compound, symmetry, system, functional, remark, result
tetragonal Ru2HfSi2, I4/mmm, -, WC, doubtful: it includes the strain energy of another functional's geometry, formation energy -0.7 eV per atom
trigonal ordered Sn0.25Si0.75, P3m1, "Ge atom occupying a Si lattice site (site 3 of 9), 1 of 27 replaced", DFT (PBEsol), -, "near-Fermi-level density of states (DOS, window half-width ≈ 0.4 eV) 0.139 states/eV per atom"
rhombohedral ordered Cd0.5Zn0.5O, R3m, "N atom occupying an O lattice site (next to 3 Cd and 1 Zn), 1 of 16 replaced", optB86b-vdW, -, net magnetic moment of the simulation cell (spin only) 1.029 μ_B; maximum atom-resolved spin moment 0.437 μ_B
hexagonal AlMg3B8, P6/mmm, "neutral H at an interstitial site, 48-atom supercell, referenced to the pure elements", PET-MAD-S 1.6 (machine-learned potential), -, E_form 0.9 eV
CoRu4, -, "(0001) slab, film thickness ~11 Å, {111}-oriented with respect to the parent cubic axes, Cu in place of the outermost Ru", PBEsol+DMFT, -, maximum dynamically screened moment of a d shell in the paramagnetic state 0.590 μ_B; largest instantaneous d-shell moment m_inst 1.622 μ_B; mass enhancement factor 1.503
orthorhombic ordered Zn0.5Cd0.5Se, Pmn21, -, Stillinger-Weber (force field), -, volume 28 A^3/atom
Sc3VO6, R-3, "Hf substituting for V (site 2 of 2), 1 in 4", r²SCAN+rVV10, -, substitutional energy -2.3 eV
tetragonal RbCl2F, P4/mmm, "neutral Li at an interstitial site, 32 atoms per supercell", HSE06 hybrid DFT, -, maximum host-atom displacement 2.133 Å
RhAsTe, P21/c, "(010) surface, 6.2 Å film", HSE06 hybrid DFT, doubtful: this k-mesh is coarse for a metal, CBM depth below vacuum 4.4 eV
tetragonal CrMo4V4, I4/mmm, "(110)-oriented surface, 19.2 Å slab", HSE06 hybrid DFT, -, vacuum work function 4.7 eV
monoclinic ordered Ga0.6Al0.4P0.4Sb0.6, Cm, -, DFT (PBEsol), -, bulk modulus B 64 GPa
orthorhombic ZnCaSrP2, Cmc21, "(100)-oriented surface, 8.2 Å slab", r2SCAN meta-GGA, -, surface energy γ 1.1 J/m^2
triclinic Ga5InSb6, P1, -, DFT (PBEsol), -, a-axis length 4.370 Å; lattice constant b 7.572 Å; lattice parameter c 11.57 Å
SrMg2ScAu4, R-3m, "neutral Mg vacancy, 32-atom cell, from the pure elements", HSE06 hybrid DFT, doubtful: it includes the strain energy of another functional's geometry, E_form 1.6 eV
tetragonal Pt5ZrAs, P4/mmm, "Sn atom occupying an As lattice site, 1 of 4 replaced", r2SCAN meta-GGA, -, substitutional energy -0.3 eV
MoCu4, I4/mmm, "(110) surface, 5.4 Å film", HSE06 hybrid DFT, -, vacuum work function 4.3 eV
hexagonal VTaNa2Se4, P-6m2, "I atom occupying a Se lattice site (3-fold site), 1 of 16 replaced", DFT-LDA, doubtful, net magnetic moment of the simulation cell (spin only) 1.015 μ_B; maximum atom-resolved spin moment 1.335 μ_B
orthorhombic ordered Mg0.75Cd0.25Se0.25Te0.75, Amm2, -, r2SCAN meta-GGA, -, ρ 4.168 g/cm³; average nearest-neighbour interatomic distance 2.696 Å; a-axis length 4.512 Å; lattice constant b 9.005 Å; lattice parameter c 12.69 Å; average nearest-neighbor distance around Cd (CN = 4) 2.784 Å
paratellurite (TeO2), -, "(101)-oriented surface, 4.1 Å slab", WC, -, ionisation energy 5.3 eV
TiNi8, I4/mmm, -, r2SCAN meta-GGA, -, formation energy -0.2 eV per atom
orthorhombic PdKH, Cmcm, "(100)-oriented surface, 8.2 Å slab", DFT (PBEsol), -, surface energy γ 0.3 J/m^2
orthorhombic Cd2MgTe3, Cmc21, "(110)-oriented surface, 4.5 Å slab", GAM, -, CBM depth below vacuum 3.2 eV
cubic Cu6ScO8, Fm-3m, "neutral Sc vacancy defect, 60 atoms per supercell", EV93, -, "near-Fermi-level density of states (DOS, window half-width ≈ 0.4 eV) 0.503 states/eV per atom"
rhombohedral Sc8As3Te4S, R-3m, "neutral As vacancy defect, 32 atoms per supercell", r²SCAN+SOC, -, "near-Fermi-level density of states (DOS, window half-width ≈ 0.4 eV) 0.528 states/eV per atom"
orthorhombic MnMg2CaSe4, Fmmm, "As atom occupying a Se lattice site (next to 1 Ca, 4 Mg and 1 Mn), 1 of 16 replaced", HSE06 hybrid DFT, doubtful: it includes the strain energy of another functional's geometry, substitutional energy 2.5 eV
cubic SnInZn, F-43m, "(110)-oriented surface, 13.9 Å slab", r²SCAN+rVV10, -, surface energy γ 0.6 J/m^2
tetragonal Fe2CaSiP, I4mm, "(100)-oriented surface, 3.9 Å slab", LDA+SOC, -, magnetization M 0.5 μB per atom
monoclinic RuLa6Te5, C2/m, "(010)-oriented surface, 13.4 Å slab", r2SCAN meta-GGA, -, surface energy γ 0.6 J/m^2
RuRh4, I4/m, "(001) surface, 3.8 Å film", r2SCAN meta-GGA, -, surface energy γ 2.8 J/m^2
tetragonal Bi2PdY, P4/nmm, -, PET-OMAD-S (machine-learned potential), -, volume 24 A^3/atom
rhombohedral PtV3S7Te, R3m, -, rMGGAC, -, magnetization M 0.3 μB per atom
Cr3Si-type AlNb3, -, "Cu atom occupying a Nb lattice site, 1 of 24 replaced", r2SCAN meta-GGA, -, "near-Fermi-level density of states (DOS, window half-width ≈ 0.4 eV) 0.984 states/eV per atom"